DFT results

Formula	Space group	Method	Result
tetragonal Ag$_{2}$HgGeSe$_{4}$	I$\bar{4}$2m, No. 121	DFT-HSE06	V/N 23.1 Å³ per atom
Ti3InB	Pm-3m	PET-MAD-S 1.6 (machine-learned potential)	heat of formation -0.48 eV per atom